Relaxed structures from a DFT study of these cases:
- an O vacancy with added F near the interface of SiO2 on the polar faces of 4H-SiC (model 3)
- an O vacancy near the interface of SiO2 on the polar faces of 4H-SiC (model 3)

They can include metastable forms and reference structures, such as a clean host or a free molecule. Learned potentials proposed many of the starting structures, and made any amorphous part.

A periodic cell (C91FH8O62Si119, charge -1), relaxed in r2SCAN:
281
Lattice="11.0972 0 0 -0.4268 11.089 0 -0.2774 0.1456 26.3739" pbc="T T T"
C 4.141 4.491 0.578
C 3.289 7.48 0.565
C 0.053 0.045 0.732
C 8.049 0.776 0.655
C 5.046 1.518 0.681
C 1.973 2.177 0.733
C 10.144 3.005 0.714
C 7.152 3.752 0.669
C 1.169 5.215 0.727
C 6.328 6.7 0.746
C 5.522 9.635 0.659
C 9.312 5.96 0.786
C 0.348 8.167 0.776
C 8.524 8.969 0.812
C 2.431 10.405 0.827
Si 3.732 2.749 1.21
Si 2.884 5.736 1.238
Si 9.786 1.254 1.256
Si 6.756 2.016 1.291
Si 0.741 3.492 1.317
Si 8.863 4.235 1.308
Si 5.864 4.972 1.284
Si 8.043 7.195 1.334
Si 5.023 7.932 1.279
Si 4.206 10.876 1.263
Si -0.089 6.451 1.352
Si 2.046 8.65 1.353
Si 10.243 9.439 1.389
Si 7.187 10.174 1.351
Si 1.639 0.538 1.601
C 3.738 2.758 3.146
C 9.745 1.271 3.186
C 6.743 2.015 3.185
C 0.762 3.495 3.213
C 8.87 4.232 3.204
C 5.874 4.976 3.179
C 2.9 5.727 3.158
C -0.082 6.456 3.238
C 8.03 7.211 3.22
C 5.024 7.936 3.182
C 2.055 8.662 3.245
C 7.18 10.158 3.227
C 4.185 10.884 3.183
C 10.192 9.422 3.27
C 1.629 0.54 3.394
Si 6.317 0.294 3.834
Si 8.454 2.505 3.823
Si 5.452 3.251 3.803
Si 2.474 3.998 3.809
Si 10.58 4.733 3.847
Si 7.59 5.47 3.825
Si 4.598 6.211 3.815
Si 6.737 8.428 3.835
Si 3.758 9.165 3.845
Si 3.359 1.045 3.868
Si 0.326 1.79 3.891
Si 1.627 6.941 3.855
Si 9.741 7.693 3.866
Si 0.783 9.883 3.93
Si 8.894 10.649 3.859
C 6.317 0.294 5.729
C 8.453 2.511 5.724
C 5.458 3.255 5.706
C 2.478 4 5.717
C 10.587 4.739 5.743
C 7.593 5.475 5.723
C 4.601 6.216 5.715
C 6.736 8.428 5.732
C 3.755 9.173 5.744
C 3.345 1.045 5.757
C 0.336 1.788 5.772
C 1.627 6.95 5.751
C 9.735 7.695 5.759
C 0.776 9.9 5.805
C 8.884 10.647 5.753
Si 6.74 2.022 6.341
Si 8.878 4.243 6.349
Si 5.88 4.984 6.339
Si 1.626 0.553 6.394
Si 9.729 1.284 6.375
Si 3.757 2.774 6.357
Si 0.773 3.515 6.374
Si 2.902 5.721 6.365
Si -0.08 6.465 6.379
Si 8.022 7.201 6.361
Si 5.029 7.936 6.362
Si 2.056 8.669 6.4
Si 10.159 9.415 6.404
Si 7.172 10.149 6.363
Si 4.188 10.894 6.372
C 6.738 2.022 8.223
C 3.75 2.777 8.239
C 8.885 4.252 8.232
C 5.876 4.99 8.225
C 8.028 7.207 8.246
C 1.62 0.558 8.286
C 9.732 1.283 8.251
C 0.776 3.518 8.263
C 2.897 5.728 8.256
C -0.076 6.479 8.27
C 5.026 7.937 8.251
C 2.05 8.678 8.29
C 10.16 9.423 8.296
C 7.173 10.145 8.252
C 4.18 10.895 8.253
Si 7.166 3.759 8.832
Si -0.093 0.061 8.928
Si 8.024 0.787 8.863
Si 5.02 1.541 8.864
Si 2.056 2.287 8.91
Si 10.162 3.007 8.87
Si 4.168 4.495 8.884
Si 1.194 5.244 8.908
Si 9.314 5.985 8.878
Si 6.322 6.716 8.867
Si 3.323 7.443 8.916
Si 0.343 8.199 8.944
Si 8.458 8.92 8.921
Si 5.461 9.661 8.882
Si 2.475 10.408 8.909
C 8.019 0.779 10.736
C 5.011 1.544 10.744
C 10.161 3.001 10.747
C 7.164 3.767 10.694
C 6.33 6.723 10.746
C -0.1 0.073 10.839
C 2.059 2.297 10.814
C 4.157 4.501 10.777
C 1.186 5.251 10.806
C 9.329 5.994 10.762
C 3.313 7.443 10.822
C 8.468 8.915 10.836
C 5.46 9.658 10.767
C 2.473 10.419 10.797
C 0.348 8.216 10.865
Si 6.734 2.032 11.285
Si 8.884 4.255 11.299
Si 5.879 5 11.322
Si 1.624 0.569 11.435
Si 9.684 1.304 11.435
Si 0.754 3.523 11.409
Si 8.035 7.169 11.442
Si 5.035 7.928 11.396
Si 7.169 10.149 11.399
Si 4.19 10.903 11.389
Si 3.776 2.789 11.46
Si 2.88 5.717 11.475
Si -0.076 6.484 11.475
Si 2.066 8.713 11.482
Si 10.164 9.446 11.524
C 6.729 2.018 13.093
C 8.901 4.267 13.108
C 5.853 5.016 13.146
C 1.627 0.604 13.311
C 0.727 3.529 13.283
C 5.039 7.899 13.268
C 7.157 10.129 13.276
C 4.215 10.907 13.267
C 9.635 1.32 13.365
C 3.809 2.798 13.426
C 2.865 5.702 13.423
C -0.058 6.49 13.404
C 8.037 7.127 13.366
C 2.1 8.751 13.393
C 10.172 9.475 13.488
Si 6.344 0.359 13.792
Si 3.38 1.042 13.91
Si 0.269 1.81 13.853
Si 8.294 2.676 13.863
Si 5.657 3.319 13.895
Si 10.51 4.744 13.88
Si 7.546 5.282 13.885
Si 4.617 6.167 13.895
Si 6.749 8.368 13.859
Si 2.412 3.937 14.026
Si 1.661 7.039 14.04
Si 9.724 7.695 14.03
Si 3.869 9.188 13.958
Si 8.798 10.681 14.018
Si 0.834 10.011 14.068
C 7.171 3.747 15.112
O 6.497 0.611 15.404
O 3.464 0.857 15.525
O 0.176 1.874 15.467
O 10.117 4.639 15.476
O 4.72 5.989 15.519
H 9.695 7.657 15.511
O 6.709 8.26 15.482
O 1.824 7.376 15.635
O 4.258 9.201 15.579
O 2.139 3.643 15.655
O 1.06 10.266 15.702
O 8.484 10.717 15.651
H 7.187 3.745 16.198
Si 1.127 2.649 16.523
Si 5.558 8.786 16.504
Si 7.144 11.147 16.49
Si 2.47 0.155 16.603
Si 10.506 4.809 17.043
O 0.455 5.974 17.127
Si 4.547 6.154 17.123
Si 1.669 6.979 17.22
O 1.799 1.446 17.344
O 6.321 9.986 17.279
O 7.955 1.208 17.542
O 0.173 3.465 17.523
O 5.193 7.594 17.52
O 3.018 6.151 17.596
O 5.311 4.933 17.835
O 2.82 10.509 17.783
O 9.29 5.192 18.021
O 1.389 8.105 18.311
O 6.928 3.212 18.916
Si 7.567 1.732 19.011
Si 5.623 4.128 19.197
Si 2.75 10.454 19.415
Si 9.587 5.878 19.493
O -0.406 6.981 19.492
O 4.401 3.174 19.617
O 6.531 0.711 19.741
O 4.078 9.556 19.747
Si 0.549 8.37 19.798
O 8.914 1.8 19.911
F 10.287 9.247 19.907
O 3.257 0.877 20.043
O 8.15 6.435 19.997
O 1.453 9.807 20.025
O 10.156 4.633 20.392
O 5.883 5.18 20.394
O 5.96 7.827 20.616
Si 3.872 2.166 20.775
Si 6.78 6.455 20.825
Si 4.789 8.875 21.016
Si 6.243 0.565 21.346
O 1.131 7.715 21.265
Si 8.997 1.644 21.511
O 5.072 1.612 21.727
O 2.916 3.038 21.745
O 5.485 10.136 21.798
Si 10.293 4.295 21.948
O 3.711 8.1 21.93
O 10.121 0.585 21.976
O 7.587 1.077 22.08
O 2.624 5.714 22.069
O 9.322 3.037 22.245
Si 2.317 7.317 22.243
O 7.136 6.274 22.404
O 0.666 3.989 22.516
Si 2.261 4.235 22.608
O 9.71 5.54 22.788
O 8.768 9.581 23.259
Si 8.314 5.946 23.441
Si 9.528 11.002 23.422
O 2.002 7.61 23.865
O -0.101 10.992 24.101
O 2.746 4.184 24.181
O 8.684 7.236 24.326
Si 8.08 8.7 24.42
O 9.062 0.778 24.463
O 7.861 4.861 24.53
O 6.472 8.588 24.526
O 5.33 4.155 24.595
O 7.153 2.402 24.663
O 4.099 6.409 24.735
O 3.98 9.105 24.658
O 5.982 11.081 24.659
Si 3.174 7.728 25.008
Si 3.947 4.825 25.072
Si 7.622 0.964 25.168
Si 6.798 3.859 25.187
Si 5.403 9.654 25.171
Si 0.839 0.382 25.542
O 1.374 1.96 25.688
O 8.564 9.407 25.788
O 1.767 10.546 25.778
H 4.781 1.644 25.956
H 9.896 3.177 25.989
H 0.834 5.357 26.001
H 6.071 6.846 26.025
H 9.066 6.123 26.072
H 0.07 8.323 26.052

A periodic cell (C91FH8O62Si119, charge -1), relaxed in r2SCAN:
281
Lattice="11.0972 0 0 -0.4268 11.089 0 -0.2774 0.1456 26.3739" pbc="T T T"
C 8.037 0.804 0.644
C 4.105 4.499 0.633
C 3.29 7.481 0.573
C 0.041 0.055 0.737
C 5.023 1.524 0.707
C 10.127 3.019 0.715
C 7.104 3.756 0.696
C 1.153 5.226 0.739
C 5.517 9.657 0.662
C 1.958 2.186 0.755
C 9.291 5.966 0.769
C 6.308 6.712 0.769
C 0.34 8.17 0.782
C 8.524 8.967 0.799
C 2.418 10.41 0.833
Si 3.713 2.754 1.243
Si 9.774 1.268 1.255
Si 6.733 2.022 1.31
Si 0.724 3.503 1.324
Si 8.833 4.241 1.298
Si 5.833 4.987 1.313
Si 2.862 5.747 1.265
Si -0.109 6.456 1.35
Si 8.027 7.201 1.335
Si 5.017 7.949 1.286
Si 7.189 10.189 1.329
Si 4.192 10.883 1.273
Si 2.039 8.652 1.351
Si 10.235 9.445 1.389
Si 1.625 0.542 1.61
C 9.731 1.277 3.189
C 6.727 2.016 3.2
C 3.721 2.759 3.172
C 0.746 3.5 3.223
C 8.851 4.237 3.203
C 5.854 4.981 3.203
C 2.881 5.734 3.181
C -0.101 6.459 3.241
C 8.018 7.213 3.225
C 5.011 7.945 3.192
C 2.042 8.664 3.25
C 7.174 10.161 3.217
C 4.17 10.885 3.195
C 10.181 9.425 3.274
C 1.616 0.542 3.403
Si 6.305 0.291 3.836
Si 8.44 2.508 3.826
Si 5.436 3.254 3.818
Si 2.457 4.003 3.823
Si 10.562 4.736 3.848
Si 7.575 5.474 3.83
Si 4.581 6.219 3.828
Si 6.726 8.433 3.833
Si 3.345 1.045 3.88
Si 0.312 1.793 3.895
Si 1.607 6.945 3.863
Si 9.726 7.696 3.868
Si 3.743 9.167 3.852
Si 0.77 9.884 3.933
Si 8.883 10.652 3.857
C 6.303 0.29 5.735
C 8.438 2.511 5.73
C 5.443 3.254 5.72
C 2.462 4 5.731
C 10.571 4.739 5.748
C 7.578 5.474 5.731
C 4.586 6.217 5.728
C 6.723 8.427 5.734
C 3.33 1.043 5.769
C 0.321 1.787 5.779
C 1.609 6.951 5.76
C 9.72 7.694 5.764
C 3.74 9.171 5.753
C 0.763 9.899 5.811
C 8.87 10.646 5.756
Si 6.725 2.019 6.345
Si 5.866 4.983 6.346
Si 1.611 0.551 6.399
Si 9.714 1.283 6.377
Si 3.741 2.772 6.366
Si 0.757 3.513 6.38
Si 8.864 4.242 6.352
Si 2.886 5.721 6.372
Si -0.096 6.464 6.384
Si 8.008 7.199 6.362
Si 5.015 7.936 6.366
Si 2.041 8.668 6.406
Si 10.145 9.414 6.405
Si 7.159 10.146 6.365
Si 4.173 10.891 6.378
C 6.722 2.016 8.23
C 8.872 4.246 8.237
C 5.863 4.984 8.235
C 8.014 7.201 8.249
C 1.605 0.553 8.296
C 9.717 1.278 8.256
C 3.733 2.771 8.25
C 0.761 3.512 8.272
C 2.883 5.723 8.265
C -0.091 6.473 8.277
C 5.011 7.932 8.258
C 2.035 8.673 8.297
C 10.146 9.418 8.299
C 7.158 10.138 8.255
C 4.163 10.89 8.263
Si 7.156 3.751 8.836
Si 10.989 0.056 8.93
Si 8.009 0.78 8.861
Si 5.004 1.535 8.871
Si 2.04 2.282 8.919
Si 10.146 3.002 8.876
Si 4.153 4.488 8.888
Si 1.18 5.238 8.914
Si 9.299 5.977 8.882
Si 6.309 6.711 8.868
Si 3.307 7.437 8.922
Si 0.329 8.194 8.946
Si 8.445 8.913 8.919
Si 5.446 9.655 8.884
Si 2.457 10.401 8.916
C 8.001 0.768 10.734
C 7.161 3.753 10.7
C 6.317 6.714 10.747
C 10.981 0.064 10.842
C 4.992 1.534 10.756
C 2.042 2.289 10.829
C 10.146 2.992 10.756
C 4.145 4.489 10.781
C 1.174 5.241 10.814
C 9.316 5.981 10.768
C 3.297 7.433 10.833
C 8.455 8.904 10.834
C 5.441 9.648 10.769
C 2.451 10.406 10.81
C 0.334 8.209 10.868
Si 6.72 2.021 11.286
Si 8.879 4.246 11.318
Si 5.873 4.984 11.311
Si 1.604 0.56 11.445
Si 9.665 1.292 11.43
Si 0.736 3.517 11.419
Si 8.023 7.158 11.44
Si 5.021 7.917 11.395
Si 7.153 10.136 11.387
Si 4.167 10.889 11.392
Si 3.759 2.78 11.471
Si 2.871 5.702 11.479
Si -0.088 6.478 11.47
Si 2.048 8.698 11.497
Si 10.149 9.438 11.522
C 6.714 1.999 13.096
C 8.905 4.257 13.14
C 5.856 4.989 13.126
C 1.604 0.594 13.329
C 0.704 3.524 13.298
C 5.026 7.883 13.268
C 7.138 10.111 13.258
C 4.183 10.884 13.272
C 9.611 1.302 13.353
C 3.79 2.787 13.449
C 2.864 5.679 13.436
C -0.065 6.492 13.388
C 8.027 7.113 13.366
C 2.079 8.726 13.431
C 10.155 9.467 13.488
Si 6.316 0.331 13.766
Si 6.739 8.355 13.847
Si 3.36 1.031 13.923
Si 0.235 1.802 13.851
Si 8.281 2.656 13.867
Si 5.646 3.303 13.896
Si 10.509 4.767 13.908
Si 7.535 5.267 13.89
Si 4.631 6.139 13.872
Si 1.65 6.999 14.04
Si 9.715 7.688 14.025
Si 3.853 9.162 13.971
Si 8.772 10.666 14.005
Si 2.383 3.919 14.051
Si 0.811 10 14.085
C 7.161 3.729 15.114
O 6.415 0.534 15.378
O 3.429 0.864 15.544
O 0.077 1.878 15.46
O 10.205 4.85 15.535
O 4.853 5.928 15.48
H 9.698 7.656 15.507
O 6.704 8.254 15.47
O 4.223 9.137 15.602
O 8.439 10.687 15.633
O 2.04 3.643 15.68
O 1.779 7.198 15.669
O 1.037 10.255 15.727
H 7.166 3.719 16.2
Si 0.994 2.663 16.535
Si 5.549 8.737 16.503
Si 7.083 11.107 16.451
Si 2.417 0.189 16.614
Si 10.502 4.912 17.136
Si 4.72 6.027 17.085
Si 1.872 6.773 17.234
O 1.696 1.462 17.338
O 6.293 9.947 17.281
O 7.844 1.237 17.421
O -0.021 3.442 17.518
O 0.615 5.867 17.504
O 3.183 5.882 17.497
O 5.226 7.516 17.504
O 5.516 4.828 17.79
O 2.775 10.595 17.832
O 9.328 5.552 18.038
O 1.832 7.913 18.369
Si 7.604 1.639 18.954
O 7.072 3.167 19.033
Si 5.765 4.101 19.222
O 10.524 7.702 19.393
Si 2.571 10.598 19.45
Si 9.599 6.343 19.48
O 6.509 0.665 19.669
O 9.017 1.454 19.693
O 4.506 3.191 19.672
Si 0.917 8.285 19.68
O 1.119 9.909 19.761
O 8.131 6.846 19.924
O 3.775 9.658 19.991
O 3.07 0.997 20.096
O 6.028 5.26 20.307
O 5.812 7.918 20.413
O 10.259 5.274 20.456
Si 6.754 6.645 20.727
Si 3.892 2.205 20.822
O 1.458 7.739 21.1
Si 4.749 8.946 21.068
Si 6.336 0.598 21.297
Si 9.163 1.7 21.294
O 9.654 3.152 21.54
O 5.082 1.534 21.694
O 5.603 10.157 21.766
O 7.681 1.254 21.919
O 3.023 3.067 21.856
O 10.161 0.599 21.951
Si 10.372 4.647 21.995
O 2.698 5.666 22.094
O 3.843 8.067 22.071
O 7.047 6.543 22.314
Si 2.44 7.253 22.285
O 0.669 3.879 22.472
F -0.084 6.119 22.583
Si 2.214 4.218 22.663
O 9.064 4.873 22.995
O 8.817 9.604 23.243
Si 9.53 11.049 23.398
Si 8.023 5.95 23.456
O 2.061 7.596 23.869
O -0.106 11.04 24.101
O 8.719 7.216 24.19
O 2.591 4.231 24.268
O 9.04 0.789 24.441
Si 8.151 8.69 24.392
O 6.539 8.67 24.545
O 7.181 5.265 24.646
O 7.312 2.555 24.655
O 5.094 3.82 24.705
O 4.034 9.075 24.676
O 5.952 11.174 24.667
O 4.128 6.338 24.768
Si 3.23 7.693 25.022
Si 7.619 1.053 25.149
Si 3.855 4.763 25.128
Si 6.627 3.884 25.224
Si 5.434 9.704 25.174
Si 0.833 0.397 25.547
O 1.377 1.968 25.71
O 8.662 9.336 25.785
O 1.757 10.552 25.782
H 4.746 1.66 25.983
H 9.887 3.189 25.99
H 0.829 5.367 26.013
H 6.057 6.837 26.049
H 9.047 6.14 26.051
H 0.062 8.324 26.058

A periodic cell (C91FH8O62Si119, charge -1), relaxed in r2SCAN:
281
Lattice="11.0972 0 0 -0.4268 11.089 0 -0.2774 0.1456 26.3739" pbc="T T T"
C 4.124 4.482 0.618
C 3.314 7.462 0.606
C 0.052 0.046 0.742
C 8.045 0.784 0.672
C 5.037 1.513 0.705
C 10.139 3.006 0.724
C 7.128 3.748 0.687
C 1.169 5.215 0.746
C 5.528 9.64 0.688
C 1.968 2.176 0.754
C 9.309 5.957 0.787
C 6.328 6.7 0.768
C 0.352 8.162 0.78
C 8.527 8.975 0.818
C 2.43 10.4 0.839
Si 3.725 2.744 1.236
Si 9.785 1.255 1.266
Si 6.744 2.014 1.312
Si 0.737 3.494 1.329
Si 8.85 4.232 1.308
Si 5.849 4.973 1.303
Si 2.882 5.733 1.269
Si 8.042 7.195 1.335
Si 5.027 7.931 1.304
Si 4.203 10.871 1.28
Si -0.09 6.448 1.356
Si 2.055 8.636 1.354
Si 10.249 9.436 1.393
Si 7.189 10.178 1.365
Si 1.638 0.531 1.614
C 9.739 1.268 3.197
C 6.734 2.01 3.203
C 3.73 2.749 3.169
C 0.754 3.49 3.227
C 8.861 4.227 3.209
C 5.865 4.971 3.198
C 2.892 5.719 3.186
C -0.089 6.451 3.246
C 8.027 7.208 3.227
C 5.024 7.933 3.206
C 7.178 10.155 3.241
C 4.178 10.877 3.201
C 2.051 8.656 3.254
C 10.189 9.417 3.278
C 1.623 0.534 3.407
Si 6.31 0.286 3.846
Si 8.447 2.5 3.83
Si 5.443 3.246 3.817
Si 2.466 3.992 3.826
Si 7.583 5.467 3.83
Si 4.591 6.207 3.831
Si 6.734 8.423 3.845
Si 3.352 1.037 3.882
Si 0.32 1.784 3.899
Si 10.572 4.728 3.851
Si 1.619 6.935 3.865
Si 9.736 7.688 3.871
Si 3.752 9.157 3.857
Si 0.779 9.875 3.936
Si 8.891 10.643 3.866
C 6.307 0.284 5.743
C 8.442 2.502 5.733
C 5.447 3.246 5.721
C 2.467 3.99 5.733
C 7.583 5.467 5.731
C 4.593 6.207 5.731
C 6.729 8.419 5.742
C 3.335 1.035 5.771
C 0.326 1.778 5.782
C 10.576 4.73 5.75
C 1.616 6.942 5.762
C 9.725 7.687 5.766
C 3.746 9.164 5.756
C 0.767 9.892 5.814
C 8.876 10.639 5.762
Si 6.728 2.013 6.348
Si 5.871 4.975 6.346
Si 1.615 0.544 6.401
Si 9.718 1.275 6.38
Si 3.746 2.763 6.367
Si 0.761 3.504 6.38
Si 8.868 4.234 6.352
Si 2.892 5.712 6.372
Si -0.091 6.456 6.383
Si 8.013 7.192 6.364
Si 5.02 7.927 6.369
Si 2.046 8.66 6.406
Si 10.149 9.406 6.407
Si 7.163 10.139 6.369
Si 4.177 10.884 6.382
C 6.722 2.01 8.234
C 8.872 4.238 8.236
C 5.866 4.976 8.235
C 1.606 0.546 8.296
C 9.717 1.272 8.258
C 3.735 2.763 8.251
C 0.762 3.504 8.271
C 2.885 5.715 8.264
C -0.09 6.466 8.275
C 8.014 7.194 8.25
C 5.013 7.925 8.26
C 2.037 8.667 8.296
C 10.146 9.411 8.3
C 7.159 10.132 8.259
C 4.165 10.883 8.265
Si 7.156 3.745 8.838
Si 10.99 0.049 8.93
Si 8.009 0.774 8.864
Si 5.004 1.527 8.874
Si 2.041 2.275 8.919
Si 10.146 2.995 8.875
Si 4.156 4.479 8.885
Si 1.181 5.229 8.907
Si 9.297 5.969 8.877
Si 6.309 6.703 8.869
Si 3.308 7.43 8.919
Si 0.33 8.188 8.941
Si 8.445 8.907 8.92
Si 5.446 9.649 8.887
Si 2.459 10.395 8.915
C 7.998 0.763 10.736
C 7.156 3.748 10.704
C 6.313 6.707 10.749
C 10.979 0.059 10.841
C 4.99 1.527 10.76
C 2.04 2.283 10.829
C 10.143 2.987 10.755
C 4.146 4.479 10.777
C 1.171 5.234 10.803
C 9.308 5.973 10.759
C 3.295 7.426 10.827
C 8.452 8.898 10.836
C 5.438 9.643 10.773
C 2.451 10.402 10.808
C 0.331 8.204 10.86
Si 6.717 2.015 11.289
Si 8.874 4.239 11.317
Si 5.869 4.979 11.317
Si 1.602 0.554 11.443
Si 9.661 1.286 11.428
Si 0.732 3.512 11.414
Si -0.099 6.469 11.447
Si 8.018 7.152 11.438
Si 5.017 7.911 11.396
Si 7.15 10.132 11.391
Si 4.165 10.884 11.398
Si 3.756 2.773 11.472
Si 2.871 5.69 11.463
Si 2.046 8.694 11.486
Si 10.146 9.432 11.519
C 6.707 1.996 13.099
C 8.895 4.252 13.14
C 5.846 4.987 13.136
C 1.6 0.589 13.325
C 9.604 1.297 13.348
C 0.696 3.52 13.293
C -0.085 6.48 13.349
C 5.02 7.878 13.269
C 7.133 10.11 13.264
C 4.179 10.879 13.282
C 2.859 5.666 13.404
C 8.021 7.109 13.364
C 2.074 8.72 13.415
C 3.783 2.781 13.453
C 10.149 9.461 13.484
Si 6.313 0.33 13.777
Si 0.229 1.796 13.841
Si 6.733 8.352 13.846
Si 3.352 1.025 13.93
Si 8.275 2.651 13.867
Si 5.638 3.299 13.9
Si 10.5 4.764 13.901
Si 7.527 5.264 13.892
Si 4.614 6.138 13.876
Si 2.373 3.916 14.045
Si 1.629 6.976 13.963
Si 9.712 7.681 14.012
Si 3.845 9.153 13.972
Si 8.77 10.663 14.005
Si 0.806 9.993 14.079
C 7.154 3.726 15.12
O 6.428 0.553 15.39
O 0.062 1.876 15.448
O 10.197 4.865 15.532
O 4.797 5.945 15.494
H 9.709 7.64 15.493
O 6.703 8.26 15.469
O 3.415 0.862 15.551
O 1.703 7.106 15.574
O 4.215 9.125 15.607
O 8.444 10.699 15.638
O 2.021 3.649 15.678
O 1.028 10.254 15.717
H 7.157 3.717 16.206
Si 0.973 2.662 16.525
Si 5.551 8.744 16.504
Si 7.092 11.113 16.462
Si 2.396 0.187 16.619
Si 10.487 4.9 17.136
Si 4.669 6.078 17.101
Si 1.786 6.813 17.148
O 1.67 1.465 17.333
O 6.293 9.954 17.282
O 7.857 1.208 17.479
O -0.065 3.417 17.508
O 0.618 5.819 17.527
O 3.136 6.037 17.532
O 5.264 7.531 17.522
O 5.419 4.855 17.818
O 2.741 10.62 17.852
O 1.556 8.129 18.011
O 9.311 5.517 18.065
Si 7.524 1.644 18.984
O 6.968 3.159 19.005
Si 5.669 4.099 19.23
O 10.492 7.653 19.437
Si 9.562 6.322 19.497
Si 0.944 8.215 19.533
Si 2.538 10.567 19.469
O 6.455 0.656 19.711
O 4.412 3.178 19.655
O 8.922 1.564 19.794
O 1.123 9.83 19.826
O 3.801 9.662 19.932
O 8.078 6.781 19.971
O 2.99 0.972 20.132
O 5.976 5.207 20.358
O 10.267 5.213 20.466
O 1.87 7.371 20.506
O 5.673 7.815 20.664
Si 3.791 2.214 20.818
Si 6.702 6.583 20.81
Si 4.57 8.92 21.153
Si 6.196 0.555 21.329
Si 8.979 1.648 21.402
O 4.989 1.562 21.701
O 2.917 3.134 21.806
O 9.267 3.163 21.822
O 5.457 10.138 21.82
Si 10.262 4.433 21.882
O 10.112 0.673 22.002
O 7.555 1.136 22.006
O 2.459 5.776 22.212
Si 2.076 7.394 22.241
O 3.496 8.29 22.159
F 0.549 7.997 22.323
O 7.138 6.399 22.362
O 0.587 3.963 22.461
Si 2.169 4.286 22.675
O 9.606 5.423 22.956
O 8.772 9.633 23.254
Si 9.53 11.052 23.434
Si 8.22 6 23.476
O 2.009 7.502 24.035
O -0.096 11.042 24.1
O 2.638 4.194 24.255
O 8.69 7.282 24.32
Si 8.097 8.748 24.424
O 9.057 0.804 24.478
O 6.493 8.641 24.534
O 5.199 3.955 24.648
O 7.583 5.022 24.564
O 7.244 2.461 24.663
O 4 9.078 24.726
O 5.962 11.126 24.689
O 4.189 6.356 24.792
Si 3.219 7.67 25.045
Si 3.894 4.788 25.108
Si 7.619 0.996 25.187
Si 6.707 3.854 25.21
Si 5.407 9.676 25.198
Si 0.843 0.394 25.554
O 1.369 1.971 25.708
O 8.581 9.437 25.799
O 1.77 10.563 25.789
H 4.763 1.643 25.98
H 9.897 3.173 25.999
H 0.85 5.367 26.02
H 6.06 6.842 26.047
H 9.067 6.125 26.072
H 0.087 8.309 26.055
